Calculated properties

Within rev-vdW-DF2, Sb4SeTe5 in P2/m is found to have a theoretical VBM–CBM gap of 0.00 eV.
Within r²SCAN+rVV10, Ni5Si(10-10) surface in P-62m, #189 (3.7 Å film) is found to have a theoretical VBM–CBM gap of 0.00 eV.
ZrPtPd2 in Cmcm was studied in HSE06, where its theoretical VBM–CBM gap equals 0.00 eV.
A sheet of CoTeBr in Pmmn (1 layer) was studied in r²SCAN, where its theoretical VBM–CBM gap equals 0.00 eV.
Within PBEsol+DMFT, a slab cut parallel to the (001) plane of Ba2CoN2 (about 13 Å thick (on the ordered crystal's own axes), with O for the outermost N) is found to have a theoretical VBM–CBM gap of 0.47 eV.
LaRh2Si2N in I4/mmm, #139 was studied in r²SCAN, where its theoretical VBM–CBM gap equals 0.00 eV.
Ag3Cu in P4/nmm, #129 was studied in r²SCAN-L, where its theoretical VBM–CBM gap equals 0.00 eV.
RuIrO4 in Cmmm, #65 was studied in vdW-DF2, where its theoretical VBM–CBM gap equals 0.00 eV.
Within HSE06, a slab cut parallel to the (101) plane of Cu2Al5 (about 8 Å thick, with Ni for the outermost Cu) is found to have a theoretical VBM–CBM gap of 0.00 eV.
The (100) surface of Cd2HgTe3 in Cmc21 (13.8 Å film) was studied in r²SCAN+rVV10, where its theoretical VBM–CBM gap equals 1.36 eV.
Within B3PW91, Rb2ZrBr5Cl in I4mm, #107 is found to have a theoretical VBM–CBM gap of 4.30 eV.
In the lab, ScAl2 (C15 (Cu2Mg type), Fd-3m) shows a band gap of 0 eV (a metal, no gap). Within HSE06, ScAl2 in P63/mmc, #194 is found to have a theoretical VBM–CBM gap of 0.00 eV.